DFT results

* ordered AgIn0.5Ga0.5Te2 (I-42m), (100) facet, 15.7 Å thick film: HISS electron affinity 3.84 eV
* Mg4NiO5 (C2/m), (100) surface, 8.6 Å film: HSE06 electron affinity 3.72 eV
* ordered Ga0.25Al0.75P0.75As0.25, (11-20) slab, film thickness ~10 Å, plane indexed on the ordered lattice, Sb replacing the outermost As atoms: r2SCAN electron affinity 3.85 eV
* FrYO2 (P63/mmc), (11-20) surface, 3.5 Å film: r2SCAN electron affinity 1.06 eV
* ZrTl2Br6 (R-3), freestanding sheet, layer count 2: HISS+SOC electron affinity 3.69 eV
* LiNbO3-type SnMgO3, (11-20) facet, 10.5 Å thick film: r2SCAN electron affinity 5.35 eV
* ordered AlP0.5As0.5, (110) slab, thickness ≈ 8 Å, N substituted for the outermost As: SCAN+rVV10 electron affinity 3.89 eV
* PbMg2S3 (P-3m1), (11-20) facet, 3.8 Å thick film: r2SCAN electron affinity 2.86 eV